Task: estimate the r2SCAN result for trigonal Ba₅C₂₄F₈ in #147.
Answer: average volume per atom 13 Å^3/atom

Task: estimate the r2SCAN result for rhombohedral Mg₂Sc₃AlS₈ in #166.
Answer: incompressibility 77 GPa

Task: estimate the Boltzmann equation in PET-MAD, on a structure that the potential relaxed and DFT didn't result for tetragonal Be₂SnGeP₄ in #115 (temperature: 300).
Answer: mean LTC at 300 K (phonon Boltzmann equation, machine-learned force field) 44.96 W/m·K, largest principal value of the lattice thermal conductivity tensor at 300 K (machine learning interatomic potential, phonon BTE) 54.50 W/m·K, lowest directional lattice thermal conductivity at 300 K from the Boltzmann transport equation with a machine-learning interatomic potential 25.88 W/m·K, MLIP-based Boltzmann-transport lattice thermal conductivity anisotropy (highest/lowest direction) at 300 K 2.11, MLIP-BTE average κ_lat at 300 K with no isotope scattering 54.19 W/m·K and phonon ⟨Γ/ω⟩ at 300 K (MLIP, BTE) 0.33 %

Task: estimate the r2SCAN result for orthorhombic BaC₇ in #65.
Answer: incompressibility 140 GPa

Q: What does r2SCAN give for cubic Sc₃GeB(210) surface in #221?
A: The surface energy σ is 1.6 J/m2.

Q: What does r2SCAN give for zincblende Ge₀.₅Si₀.₅(311) surface (remark: may be polar)?
A: The surface energy σ is 1.5 J/m2.

Q: What does r2SCAN give for ScTiTaMoC4 in P63mc?
A: The incompressibility is 276 GPa.

Task: estimate the PBEsol result for cubic Li₂NiSi in #216 (compare: mixture).
Answer: V_PBEsol 11.21 Å^3/atom and PBEsol formation energy -0.381 eV per atom

Q: What does r2SCAN give for trigonal Zr₂N in #164?
A: The incompressibility is 159 GPa.

Task: estimate the HSE06 result for Ag3B5O9 in P212121.
Answer: ΔHf -1.9 eV per atom

Q: What does r2SCAN, from the optical spectrum give for orthorhombic CaTa₃O₆ in #71?
A: The intraband plasma frequency is 1.92 eV.

Task: estimate the r2SCAN result for orthorhombic Rb₃Bi₂SbF₁₂ in #33.
Answer: magnetization M 0.0 μB/atom

Q: What does r2SCAN, from the optical spectrum give for orthorhombic HfTa₆O₁₂ in #44 (wavelength: 555, thickness: 200)?
A: The intraband plasma frequency is 1.81 eV.

Q: What does r2SCAN+rVV10 give for orthorhombic SrPb₄Te₅ in #71?
A: The modulus of rigidity (G) is 25 GPa and the Young's modulus is 62 GPa.

Task: estimate the r2SCAN+D4 result for Nb4C3Cl2 in P-3m1.
Answer: crystal density 6.31 g/cm^3, energy above the lowest-energy combination of other phases 18 meV per atom and total density of states (TDOS) at EF 0.33 per eV per atom

Q: What does r2SCAN+U give for hexagonal Mg₄VO₅(0001) surface in #194 (remark: may be polar)?
A: The surface energy σ is 2.2 J/m2.